First-principles data

r2SCAN molecular dynamics run on bare m-HfO₂(1̄11) surface, recoil ejection of Hf from the surface, kick 50° from the outward normal at a random open azimuth to the Hf atom, which has 6 Hf-O bonds to the surface and lies 0.91 Å below the highest atom, 1.31 nm² cell at 0 K, one trajectory after a recoil of 37.87 eV, the departing fragment being the kicked atoms with any ligands that hung on them, less any that have broken away finished: magnetic moment within the departing fragment's atomic spheres (at 113.16 fs) = 0.40 μB, magnetic moment within the departing fragment's atomic spheres (at 141.49 fs) = 0.00 μB, magnetic moment within the departing fragment's atomic spheres (at 176.2 fs) = 0.00 μB, magnetic moment within the departing fragment's atomic spheres (at 205.92 fs) = 0.00 μB